First-principles data

formula; symmetry; system; functional; remark; result
Cd2ZnSe3; Imm2; (010) surface, 6.3 Å film; HSE06 hybrid DFT; -; "average distance from each atom to its closest neighbor 2.520 Å; z_max − z_min of the slab's atomic positions 4.345 Å; closest atom–atom distance 2.473 Å"
Mg3Ni2In2; R-3m; (0001) surface, 13.9 Å film; r2SCAN meta-GGA; -; "average distance from each atom to its closest neighbor 2.664 Å; z_max − z_min of the slab's atomic positions 12.52 Å; closest atom–atom distance 2.601 Å"
ordered SrZnGe0.5Sn0.5(11-20); P-6m2; 6.7 Å film; r2SCAN meta-GGA; -; "average distance from each atom to its closest neighbor 2.748 Å; z_max − z_min of the slab's atomic positions 5.109 Å; closest atom–atom distance 2.420 Å"
CaPtCuGa2; I-4m2; (100) surface, 6.2 Å film; r2SCAN meta-GGA; -; "average distance from each atom to its closest neighbor 2.550 Å; z_max − z_min of the slab's atomic positions 4.914 Å; closest atom–atom distance 2.393 Å"
ordered In0.25Ga0.75P0.25Sb0.75(010); P1; 8.5 Å film; r2SCAN meta-GGA; -; "average distance from each atom to its closest neighbor 2.524 Å; z_max − z_min of the slab's atomic positions 7.501 Å; closest atom–atom distance 2.340 Å"
VCr4Al intermetallic; P4/mmm; (101) slab, 10.9 Å film; DFT (PBEsol); -; "average distance from each atom to its closest neighbor 2.357 Å; z_max − z_min of the slab's atomic positions 9.590 Å; closest atom–atom distance 2.140 Å"
nickel gallium antimonide Ni8Ga2Sb; -; film, in (001) orientation,, about 11 Å thick (on the ordered crystal's own axes), with Co for the outermost Ni; DFT (PBEsol); -; "average distance from each atom to its closest neighbor 2.424 Å; thickness excluding van der Waals radii 10.03 Å; nearest-neighbour distance from a substitution site to the rest of the slab 2.365 Å"
Ba2Zn2O2SeTe; P3m1; (11-20) surface, 10.5 Å film; HSE06 hybrid DFT; -; "average distance from each atom to its closest neighbor 2.179 Å; z_max − z_min of the slab's atomic positions 9.147 Å; closest atom–atom distance 1.837 Å"
ordered RhZn2Ge0.5Si0.5(11-20); P-6m2; 10.2 Å film; r2SCAN meta-GGA; -; "average distance from each atom to its closest neighbor 2.445 Å; z_max − z_min of the slab's atomic positions 8.530 Å; closest atom–atom distance 2.239 Å"
Mg8Rh2Au intermetallic; C2/m; (001) slab, 12.4 Å film; r2SCAN meta-GGA; -; "average distance from each atom to its closest neighbor 2.641 Å; z_max − z_min of the slab's atomic positions 12.79 Å; closest atom–atom distance 2.463 Å"
Sc4TiIn5 intermetallic; P4/mmm; (101) slab, 9.3 Å film; r2SCAN meta-GGA; doubtful; "average distance from each atom to its closest neighbor 2.998 Å; z_max − z_min of the slab's atomic positions 8.622 Å; closest atom–atom distance 2.747 Å"
LiOsF6; R-3; (10-10) surface, 4.6 Å film; HSE06 hybrid DFT; -; "average distance from each atom to its closest neighbor 1.879 Å; z_max − z_min of the slab's atomic positions 6.743 Å; closest atom–atom distance 1.837 Å"
lanthanum rhodium palladium silicide LaRhPdSi2; I-4m2; (100) slab, 4.1 Å film; r2SCAN meta-GGA; -; "average distance from each atom to its closest neighbor 2.463 Å; z_max − z_min of the slab's atomic positions 2.799 Å; closest atom–atom distance 2.340 Å"
MgTi2Nb intermetallic; P4/mmm; (110) slab, 7.0 Å film; r2SCAN meta-GGA; -; "average distance from each atom to its closest neighbor 2.756 Å; z_max − z_min of the slab's atomic positions 4.666 Å; closest atom–atom distance 2.663 Å"
LiCdBO3 (lithium cadmium borate); P-1; (110) slab, 8.8 Å film; HSE06 hybrid DFT; -; "average distance from each atom to its closest neighbor 1.579 Å; z_max − z_min of the slab's atomic positions 7.396 Å; closest atom–atom distance 1.358 Å"
Au2Zn3; Fdd2; (010) surface, 13.2 Å film; r2SCAN meta-GGA; -; "average distance from each atom to its closest neighbor 2.634 Å; z_max − z_min of the slab's atomic positions 11.97 Å; closest atom–atom distance 2.578 Å"
CdTlSbCl6(11-20); P312; 10.2 Å film; r2SCAN meta-GGA; -; "average distance from each atom to its closest neighbor 2.550 Å; z_max − z_min of the slab's atomic positions 10.36 Å; closest atom–atom distance 2.424 Å"
TaNbNi intermetallic; Fmmm; (110) slab, 6.3 Å film; r2SCAN meta-GGA; -; "average distance from each atom to its closest neighbor 2.517 Å; z_max − z_min of the slab's atomic positions 5.129 Å; closest atom–atom distance 2.454 Å"
NbMnIrAl intermetallic; F-43m; (110) slab, 10.7 Å film; DFT (PBEsol); -; "average distance from each atom to its closest neighbor 2.583 Å; z_max − z_min of the slab's atomic positions 8.796 Å; closest atom–atom distance 2.526 Å"
TiCoAl2 intermetallic; R-3m; (11-20) slab, 4.1 Å film; r2SCAN meta-GGA; -; "average distance from each atom to its closest neighbor 2.484 Å; z_max − z_min of the slab's atomic positions 2.738 Å; closest atom–atom distance 2.169 Å"
W2Mo3S6Se4; Cm; sheet, 2 layers; r2SCAN+D3(BJ); -; "average distance from each atom to its closest neighbor 2.432 Å; thickness excluding van der Waals radii 9.819 Å; average spacing between neighboring layers 6.360 Å"
TiSe (titanium monoselenide); Pnma; (110) slab, 9.0 Å film; r2SCAN meta-GGA; -; "average distance from each atom to its closest neighbor 2.512 Å; z_max − z_min of the slab's atomic positions 9.160 Å; closest atom–atom distance 2.440 Å"
ReMoS2Se2; Pm; freestanding sheet, 2 layers; r2SCAN+D3(BJ); -; "average distance from each atom to its closest neighbor 2.422 Å; thickness excluding van der Waals radii 9.830 Å; average spacing between neighboring layers 6.404 Å"
barium gold oxide BaAuO2; R-3m; (11-20) slab, 6.3 Å film; r2SCAN meta-GGA; -; "average distance from each atom to its closest neighbor 2.075 Å; z_max − z_min of the slab's atomic positions 3.978 Å; closest atom–atom distance 1.889 Å"